Task: estimate the r2SCAN+rVV10 result for HF-modified AlN(0001) (4.0 HF adsorbed per nm², top Al initially 75% OH-capped and 25% H2O-capped) (1.00 nm² cell) (remark: a rebuilt layer, which a real surface needn't reach; from a provisional projection; the polar slab has an unscreened field; the starting surface has a lower form).
Answer: mean F-Al ICOHP for added F bonded to 1 Al -7.20 eV and mean ICOBI per F–Al bond, added F with 1 Al neighbors 0.58